r2SCAN meta-GGA gives TiIr2 [Cmmm] (elements: metals) a minimum anti-site pair energy of 1.42 eV.
r2SCAN meta-GGA gives ScZn2Ge2 [Cmcm] a minimum anti-site pair energy of 1.09 eV.